formula	functional	remark	electron barrier [eV]	hole barrier [eV]
film of tetragonal TiSb2 (110) on rhombohedral InF3 (11-20)	r2SCAN+rVV10 with HSE06 band edges	this method failed a lab check: a barrier's change between two metals on one substrate	0.13	6.31
film of tetragonal Hf3Te2 (001) on cubic InSb (110)	r2SCAN+rVV10 with HSE06 band edges	this method failed a lab check: a barrier's change between two metals on one substrate	-0.22	0.31